How well do first-principles methods describe Cs2LiCrF6 (P-3m1)?

Lattice constant c. Measurements give 5.106 Å (2L elpasolite, Cs2LiGaF6 type). Calculations give 5.194 Å with PBE+U and 5.064 Å with DFT-PBEsol.

Lattice constant a. In the lab it is 6.248 Å (2L elpasolite, Cs2LiGaF6 type). Calculations give 6.165 Å with DFT-PBEsol and 6.361 Å with PBE+U.